Simulation summary

Formula, Symmetry, Case, Functional, Remark, Result
Au8Ag3, C2/m, +3% biaxial strain in the (001) plane, r2SCAN+SOC, "doubtful: the k-mesh, or the interpolation on it, may be too coarse", density of states within about 0.4 eV of the Fermi level 0.262 states/eV per atom
C5HfTa2TiV, "Pm, No. 6", +1.6% biaxial strain in the (001) plane, TM, -, density of states within about 0.4 eV of the Fermi level 0.329 states/eV per atom
V3FeCo4, I4/mmm, at 5 GPa, DFT (PBEsol), -, density of states within about 0.4 eV of the Fermi level 1.093 states/eV per atom; largest spin moment on one atom 1.094 μB
ScTi5Fe4Cu2, I4/mmm, -, TM, "doubtful: the average over energy may be far from the value at the Fermi level itself, and can even change the other way", density of states within about 0.4 eV of the Fermi level 0.713 states/eV per atom